Computed values

Calculations on the reaction O-H* + (O)2SiH(NMe2)* → (O)3SiH* + HNMe2 (later ligand exchange; following O-H* + SiH(NMe2)3 → O-SiH(NMe2)2* + HNMe2 and then O-H* + O-SiH(NMe2)2* → (O)2SiH(NMe2)* + HNMe2; the grafted Si is bonded to two O of the surface) on a-SiO₂ surface, OH coverage 4.1 nm⁻² (1.45 nm² supercell) with r2SCAN+rVV10 (remark: one patch of a glass that a learned potential made) yield a TS distance between the H and N atoms that become bonded of 1.11 Å, a TS distance between the Si and O atoms that become bonded of 2.57 Å, a TS bond length of the O–H bond that is cleaved of 1.45 Å, a TS bond length of the Si–N bond that is cleaved of 1.81 Å and a lower bound on the imaginary frequency of the transition state of 101 cm^-1. Calculations on the gas-phase reaction SiCl3OCH3 → SiHCl3 + HCHO with ωB97M-V//PBE0-D3(BJ) (remark: this method missed its lab check on main-group barriers) yield an enthalpy barrier at 298 K for one step of 338.6 kJ mol⁻¹. Calculations on the reaction RuO₃(OH)* + H* → RuO₃* + H₂O* on the Ru(0001) surface with optB88-vdW//rev-vdW-DF2 (remark: the same calculation in rev-vdW-DF2 missed its lab check; a lower path, on which other bonds change too, may exist) yield an activation barrier from reactants adsorbed at infinite separation of 1.56 eV. Calculations on the reaction CH3CH2OH* → CH2CH2OH* + H* on Rh(111) with RPBE//rev-vdW-DF2 yield a forward barrier Ea,fwd, referenced to the adsorbed reactant of 0.91 eV and an ETS relative to the gas-phase reactant of 0.96 eV. Calculations on a vacancy of Si in Si2N2O (Cmc21) (charge +1, spin 1/2, about C1 symmetry, nucleus: N with 3 Si at 1.72 to 1.74 Å, 2.48 Å from the atom with the most spin) with HSE06 hybrid DFT (remark: the state is in doubt) yield an integrated p spin density inside the atomic PAW sphere of 0.132 electrons. With LAK on r2SCAN geometries, we obtain for a Ga atom (neighbours O at 1.84, 1.86 and 1.95 Å; nearest metal Zn at 2.83 Å; 1.81 Å from the defect) with the most spin in its sphere at an O vacancy (charge +1; the missing O was bonded to 1 Ga and 2 Zn; nearest metals Ga at 1.8 Å, Zn at 2.0 Å, Zn at 2.8 Å, Zn at 3.0 Å and Zn at 3.3 Å) in amorphous phase of In-Ga-Zn-O with 2:1:1 cation stoichiometry (remark: not checked against measurements; a learned potential made the glass; the isotropic part lacks core polarization; this form is never the stable one in HSE06) a Ga-69 isotropic HFCC of 2303 MHz, a principal value of A(⁶⁹Ga) with the smallest magnitude of 2223 MHz, a ⁶⁹Ga hyperfine coupling Ayy (intermediate-magnitude principal value) of 2224 MHz and a ⁶⁹Ga hyperfine principal value (largest in magnitude) of 2462 MHz. Calculations on an O atom (bonded to 1 In, 2 Ga and 1 Zn at 1.90 to 2.17 Å) (the higher in coupling of 2 such) in amorphous InGaZnO4 of low density (5.53 g/cm³) (defect-free, quenched sample 5) with r2SCAN with semicore states (remark: such values missed their lab check; a learned potential made the glass) yield a ¹⁷O NMR quadrupolar coupling parameter C_Q of 2.41 MHz. With B2GP-PLYP-D3(BJ)//ωB97X-D3(BJ), we obtain for the gas-phase dissociative ionization e⁻ + CH2tBu → tBu⁺ + CH2 + 2 e⁻ (parent molecule: neopentyl radical) (remark: not checked against measurements) a thermodynamic energy threshold E_thr at 0 K of 10.68 eV. Calculations on the reaction CoCp2 → Co(C5H5)* + C5H5* (CoCp2 = bis(cyclopentadienyl)cobalt) on bare Co(0001) (0.84 nm² cell, gas at 10 Pa) with transition-state theory on optB88-vdW//r2SCAN+rVV10 (remark: r2SCAN+rVV10 missed its lab check on sticking probabilities; crowded by its periodic images; from a constrained structure, not a true saddle; the adsorbed molecule has a nearly broken bond; with estimated vibrations) yield an Arrhenius activation energy of the reaction from the adsorbed state at 250 °C of 0.64 eV and a log10 of the surface reaction rate constant relative to the adsorbed state, k in s⁻¹, T = 250 °C of 6.8. Calculations on the reaction CH2CH(CH2)O* → CH2CH(CH)O* + H* on Mo(321) with harmonic transition-state theory on rev-vdW-DF2 (remark: this method missed its lab check on barriers) yield a log10 of the forward rate constant in s⁻¹ at 200 °C of 5.3, a log10 of the forward rate constant in s⁻¹ at 300 °C of 6.6, a log10 of the forward rate constant in s⁻¹ at 400 °C of 7.5 and a log10 of the site-normalized backward rate constant in s⁻¹ at unit coverages, 300 °C of 3.9. With rev-vdW-DF2, we obtain for the reaction Ti(HN(CH3)2)(NH2)(Cp)* → Ti(NH2)(Cp)* + HN(CH3)2* on N/Ti-terminated TiN(100) (remark: this method puts whole depositions too far uphill) a ΔE of reaction with adsorbates at infinite separation of -0.41 eV. Calculations on polar orthorhombic (Pca21) HfO₂ ((011)-oriented film, -1% biaxial strain) with DFT (PBEsol) (remark: not checked against measurements) yield a tr(ε^S)/3 (static, relative) of 21.6, a static dielectric constant normal to the film at fixed strain of 23.1, an ε∞ (mean) of 5.14, a clamped static relative permittivity along a (long axis) of 19.2, a constant-strain static dielectric constant, b-axis component of 24.1 and a κ along the polar axis c (static, fixed strain) of 21.4.